First-principles data

Within GGA-PBEsol, an Mo atom replacing Si at the coincident-lattice interface between tetragonal MoSi2(110) and the O-terminated (0001) face of α-quartz SiO2 (one antisite atom per 1.59 nm², matched at 9:7 surface cells, rotated by 19°, SiO2 strained by 4.4% and 4%) (remark: the same calculation in r2SCAN missed its lab check; an idealized interface, with no sites tried inside the SiO2; the partner has distorted; the fracture surfaces are metastable; the conductor would break within itself first; the bare oxygen-rich face may have a lower form) is found to have a Rice-Wang change in the work of separation per antisite atom (negative if embrittling) (antisite atom on the MoSi2 fracture surface) of -0.34 eV.
Within r2SCAN meta-GGA, Si substituting for Ni at the coincidence interface of Si-terminated NiSi2(111) with O-terminated α-quartz SiO2(0001) (one antisite atom per 0.88 nm², matched at 7:4 surface cells, rotated by 19.1°, SiO2 strained by 2.4% and 2.4%) (remark: this method missed its lab check; an idealized interface, with no sites tried inside the SiO2; the partner has distorted; the conductor would break within itself first; the bare oxygen-rich face may have a lower form) is found to have a Rice-Wang change in the work of separation per antisite atom (negative if embrittling) (antisite atom on the NiSi2 fracture surface) of -1.48 eV and a change in the work of separation per area (antisite atom on the NiSi2 fracture surface) of -0.27 J/m².